- a free-standing (110) film of 6 cation layers cut from rutile (P42/mnm) TiO2, 2×1 cell, bare, doped with 1 Zn for Ti and 1 O vacancy per 38 Å² cell, dopants in the second cation layer: LDA on r²SCAN+rVV10 geometries (remark: the same calculation in r2SCAN+rVV10 missed its lab check) energy of segregation from the centre of the film (negative if favourable) 0.273 eV per Zn
- free-standing Hf$_{0.5}$Zr$_{0.5}$O$_{2}$ slab (parent phase: polar orthorhombic Pca21, orientation: (100), cation layers: 6), polar c axis, alternate Hf and Zr layers, 1 × 2 in-plane cell, bare surfaces, 1 Zn-for-Hf substitution and 1 O vacancy per 51 Å² cell, dopants in the outermost cation plane at the face that had the lower vacuum level before doping: one-shot HSE06 on r²SCAN+rVV10 orbitals and geometries (remark: the same calculation in r2SCAN+rVV10 missed its lab check; the doped film is only metastable with the dopants in the middle; includes a rearrangement of a face with the dopants in the middle) energy of segregation from the centre of the film (negative if favourable) -1.506 eV per Zn